| compound | system | method | remark | result |
|---|---|---|---|---|
| 4H-SiC(0001), with one OH on each top Si atom | reaction O-H* + HfCp(NMe2)3 → O-Hf(C5H5)(NMe2)2* + HNMe2 (HfCp(NMe2)3 = (cyclopentadienyl)tris(dimethylamido)hafnium), 0.98 nm² cell | optB88-vdW//r²SCAN+rVV10 | not checked against measurements; on the hexagonally stacked one of this polytype's two terraces | overall reaction energy, separated reactants to separated products -0.98 eV; overall energy change from isolated reactants to isolated products (with annealing of the surface) -1.06 eV |
| amorphous Al₂O₃ with 7.2 OH/nm² | reaction [C2H5S2]* + MoCl5 → Cl* + [C2H5S2]MoCl4 at a full inhibitor layer of 1,2-ethanedithiol (bound by ethanedithiol + OH* → C2H5S2* + H2O; 2.7 per nm²), 1.11 nm² cell | rev-vdW-DF2//r²SCAN+rVV10 | not checked against measurements; one patch of a glass that a learned potential made; the slab has a lower form | reaction energy from the separated reactants to the adsorbed products -1.57 eV |
| clean Mo(110) surface | reaction AlCl3 → AlCl* + Cl* + Cl* at a full inhibitor layer of (dimethylamino)trimethylsilane (bound by SiMe3(NMe2) → SiC5H14N* + ½ H2; 2.0 per nm²), less one molecule per cell,, 1.54 nm² cell | r²SCAN+rVV10 | not checked against measurements | reaction energy from the separated reactants to the adsorbed products -3.63 eV |
| amorphous MoO3 with 4.1 OH per nm² (a model of molybdenum's native oxide), carrying the product of Mo(cht)(CO)3 → Mo(cht)(CO)2* + CO | reaction Mo(cht)(CO)2* + H2 → Mo(cht)(CO)(H2)* + CO, 1.46 nm² cell | HSE06-D3(BJ)//r²SCAN+rVV10 | not checked against measurements; one patch of a glass that a learned potential made; the precursor's own reaction is doubtful | overall reaction energy, separated reactants to separated products 0.84 eV |
| Ru(0001) surface covered by disordered RuO₂ with 3.8 OH/nm² (Ru native-oxide model) | reaction O-H* + HfCp(OMe)3 → O-Hf(C5H5)(OMe)2* + MeOH (HfCp(OMe)3 = (cyclopentadienyl)trimethoxohafnium), 1.57 nm² cell | r²SCAN+rVV10 | not checked against measurements; one patch of a glass that a learned potential made; the path is probably at a poor site | overall reaction energy, separated reactants to separated products -0.74 eV; overall energy change from isolated reactants to isolated products (with annealing of the surface) -1.23 eV |
| TiN(111) with a full monolayer of O at the next-layer N lattice sites and 1/3 ML H bonded to O | reaction O-H* + Ru(cymene)(chd) → O-Ru(chd)(cymene·H)* (Ru(cymene)(chd) = (1,3-cyclohexadiene)(p-cymene)ruthenium), 0.93 nm² cell | RPBE//r²SCAN+rVV10 | not checked against measurements | reaction energy from the separated reactants to the adsorbed products 2.18 eV |
| clean Cu(111) surface | reaction [C6H6N]* + HfCp(OMe)3 → OMe* + [C6H6N]Hf(C5H5)(OMe)2 (HfCp(OMe)3 = (cyclopentadienyl)trimethoxohafnium) at a full inhibitor layer of aniline (bound by aniline → C6H6N* + ½ H2; 5.4 per nm²), 1.48 nm² cell | r²SCAN+rVV10 | not checked against measurements; a surface atom is drawn up, over an unknown barrier | overall reaction energy, separated reactants to separated products 2.43 eV |
| distorted bare cubic TaN(100) surface | reaction C4H10O3P* + H2O → BuPO3H2 + OH* at a full inhibitor layer of butylphosphonic acid (bound by BuPO3H2 → PC4H10O3* + ½ H2; 5.2 per nm²), 1.54 nm² cell | RPBE//r²SCAN+rVV10 | r2SCAN+rVV10 missed its lab check on layers' densities and losses; a structure isn't fully relaxed; other bonds change too; the ideal slab's distortion is peculiar to this cell; the reference surface relaxed to a lower form | overall reaction energy, separated reactants to separated products 0.38 eV; by-product desorption energy -0.66 eV |
| hydroxylated (0001) face of hexagonal wurtzite ZnO with OH in bridging positions at 5.6 groups per nm² | reaction O-H* + Ru(EtCp)2 → O-Ru(EtCp)* + EtCpH (Ru(EtCp)2 = bis(ethylcyclopentadienyl)ruthenium) at a full inhibitor layer of (dimethylamino)trimethylsilane (bound by SiMe3(NMe2) + H* → SiC3H9* + C2H7N; 2.8 per nm²), less one molecule per cell,, 1.44 nm² cell | HSE06-D3(BJ)//r²SCAN+rVV10 | not checked against measurements; the polar slab has an unscreened field | reaction energy from the separated reactants to the adsorbed products 1.23 eV |
| clean W(110) surface | reaction Hf(NMe2)4 → C8H23HfN4* + H* (by C-H scission; Hf(NMe2)4 = tetrakis(dimethylamido)hafnium) at a full inhibitor layer of acetone (bound by acetone → C3H5O* + ½ H2; 4.7 per nm²), 1.48 nm² cell | optB88-vdW//r²SCAN+rVV10 | not checked against measurements; a product has no bond to the surface, and might desorb | reaction energy from the separated reactants to the adsorbed products 0.10 eV |
| amorphous SiO2 with 4.1 OH per nm² | reaction O-H* + Mo(MeCp)(CO)2(NO) → O-Mo(CO)2(NO)* + MeCpH (Mo(MeCp)(CO)2(NO) = dicarbonyl(methylcyclopentadienyl)(nitrosyl)molybdenum) at a full inhibitor layer of bis(dimethylamino)dimethylsilane (bound by SiMe2(NMe2)2 + H* → SiC4H12N* + C2H7N; 2.1 per nm²), 1.45 nm² cell | optB88-vdW//r²SCAN+rVV10 | not checked against measurements; one patch of a glass that a learned potential made; the slab has a lower form | reaction energy from the separated reactants to the adsorbed products -0.21 eV; overall reaction energy, separated reactants to separated products 0.52 eV |
| Ge(100)-2×1:H, with a single H on every dimer atom | reaction MoOCl4 → MoOCl3* + Cl*, 1.28 nm² cell | r²SCAN+rVV10 | not checked against measurements | reaction energy from the separated reactants to the adsorbed products -0.12 eV |
| (1̄11) facet of monoclinic HfO₂ bearing 2.3 terminal and 2.3 bridging hydroxyl (OH) groups per square nanometer | reaction O-H* + MoF6 → O-MoF5* + HF (with that O pulled off the surface), 1.31 nm² cell | ωB97M-V//r²SCAN+rVV10 | not checked against measurements; the gaseous product is hardly bound there | reaction energy from the separated reactants to the adsorbed products -2.40 eV |
| amorphous WO3 with 4.1 OH per nm² (a model of tungsten's native oxide), carrying the product of O-H* + Ru(EtCp)(NC4H4) → O-Ru(EtCp)* + pyrrole | reaction Ru(EtCp)* + H2 → RuH* + EtCpH, 1.46 nm² cell | HSE06-D3(BJ)//r²SCAN+rVV10 | not checked against measurements; a structure isn't fully relaxed; one patch of a glass that a learned potential made; the reference surface relaxed to a lower form | overall reaction energy, separated reactants to separated products 3.56 eV; by-product desorption energy 3.32 eV |
| Si₀.₅Ge₀.₅(100):OH,H with OH on Si and H on Ge in each dimer, alternating sides along the row | reaction Ge-H* + Ru(EtCp)2 → Ge-Ru(EtCp)* + EtCpH (Ru(EtCp)2 = bis(ethylcyclopentadienyl)ruthenium), 1.22 nm² cell | HSE06-D3(BJ)//r²SCAN+rVV10 | not checked against measurements; one random arrangement of the alloy | reaction energy from the separated reactants to the adsorbed products -0.24 eV; overall reaction energy, separated reactants to separated products 1.51 eV; by-product desorption energy 1.75 eV |
| wz-CoO(0001) with 5.7 bridging OH nm⁻², as a model of the native oxide on cobalt | reaction [C4H9O3P]H* + Hf(NMe2)4 → [C4H9O3P]Hf(NMe2)3* + HNMe2 (Hf(NMe2)4 = tetrakis(dimethylamido)hafnium) at a full inhibitor layer of butylphosphonic acid (bound by BuPO3H2 → PC4H10O3* + H*; 2.8 per nm²), 1.40 nm² cell | rev-vdW-DF2//r²SCAN+rVV10 | not checked against measurements; a chelated product may be lower; a surface atom is drawn up, over an unknown barrier; this method nearly closes the oxide's gap | reaction energy from the separated reactants to the adsorbed products -2.17 eV; overall reaction energy, separated reactants to separated products -1.49 eV |
| Si(100)-2×1:H, with a single H on every dimer atom | reaction Mo(NtBu)2(NMe2)2 → MoC12H30N4(H)* (in which the surface's Si-H bond parts, with what it took from the surface in brackets; Mo(NtBu)2(NMe2)2 = bis(tert-butylimido)bis(dimethylamido)molybdenum), 2.36 nm² cell | HSE06-D3(BJ)//r²SCAN+rVV10 | not checked against measurements | reaction energy from the separated reactants to the adsorbed products -0.67 eV |
| amorphous Si3N4 with 4.3 NH2 and 4.3 NH per nm² | reaction N-H* + Hf(NMe2)4 → N-Hf(NMe2)3* + HNMe2 (Hf(NMe2)4 = tetrakis(dimethylamido)hafnium) at a full inhibitor layer of benzoic acid (bound by PhCOOH + NH2* → C7H5O2* + NH3; 4.3 per nm²), less one molecule per cell,, 1.16 nm² cell | optB88-vdW//r²SCAN+rVV10 | not checked against measurements; its edge-sharing tetrahedra may be unusually reactive; one patch of a glass that a learned potential made; the slab has a lower form | reaction energy from the separated reactants to the adsorbed products 2.33 eV; overall reaction energy, separated reactants to separated products 0.72 eV |
| bare Ru(0001) | reaction C4H10N* + H2 → BuNH2 + H* at a full inhibitor layer of butylamine (bound by BuNH2 → C4H10N* + ½ H2; 2.5 per nm²), 1.57 nm² cell | rev-vdW-DF2//r²SCAN+rVV10 | r2SCAN+rVV10 missed its lab check on layers' densities and losses | reaction energy from the separated reactants to the adsorbed products -1.09 eV; overall reaction energy, separated reactants to separated products 0.24 eV; by-product desorption energy 1.33 eV |
| bare β-Mo2N(001) | reaction Hf(NMe2)4 → Hf(NMe2)3* + NMe2* (Hf(NMe2)4 = tetrakis(dimethylamido)hafnium), 1.44 nm² cell | r²SCAN+rVV10 | not checked against measurements; r2SCAN+rVV10's magnetism here may be an artefact; the slab has a lower form | reaction energy from the separated reactants to the adsorbed products -3.66 eV |
| GaN(0001) with 0.75 ML OH + 0.25 ML H₂O on the surface Ga atoms | reaction Mo(CO)6 → Mo(CO)5* + CO, 1.05 nm² cell | rev-vdW-DF2//r²SCAN+rVV10 | not checked against measurements; the polar slab has an unscreened field; the slab has a lower form | reaction energy from the separated reactants to the adsorbed products 0.53 eV; overall reaction energy, separated reactants to separated products 0.70 eV; by-product desorption energy 0.17 eV |
| hydroxylated h-La₂O₃(0001) with 10.0 OH nm⁻² | reaction HfCl4 → HfCl3* + Cl* at a full inhibitor layer of butanethiol (bound by BuSH + OH* → C4H9S* + H2O; 5.8 per nm²), 1.20 nm² cell | optB88-vdW//r²SCAN+rVV10 | not checked against measurements; includes a rearrangement of the surface; other bonds change too; the inhibitors move aside, over an unknown barrier; the slab has a lower form; the surface has many forms, and lower ones may exist | reaction energy from the separated reactants to the adsorbed products 1.14 eV |
| hydroxylated monoclinic ZrO2(-111), with 4.5 bridging OH per nm², carrying the product of Mo(C6H6)2 → Mo(C6H6)* + C6H6 | reaction Mo(C6H6)* + H2 → MoH(C6H6·H)*, 1.33 nm² cell | rev-vdW-DF2//r²SCAN+rVV10 | not checked against measurements; the precursor's own reaction is doubtful | reaction energy from the separated reactants to the adsorbed products -0.30 eV |